DFT results

Sr2Zr(CN2)4 [Pmna, orthorhombic] / r2SCAN / net magnetic moment μ: 0.00 μB per atom